Simulation summary

NbCl$_5$ on N(CH$_3$)$_2$-covered, Si-terminated NbSi$_2$(10-12) (N(CH$_3$)$_2$ coverage 3.3 nm⁻²), 1.53 nm² of surface per periodic cell; rev-vdW-DF2 (remark: the layer rearranges into a higher form than its reference, and a lower one may exist; the search may have missed a lower arrangement of the layer); closest Nb(ads)–Si(surf) contact: 2.52 Å; shortest bond between an Nb atom of the adsorbate and an Nb atom of the surface: 3.37 Å; closest Cl(ads)–Nb(surf) contact: 2.52 Å; closest Cl(ads)–Si(surf) contact: 2.29 Å; d$_{max}$(Nb-Cl) within the adsorbate: 2.67 Å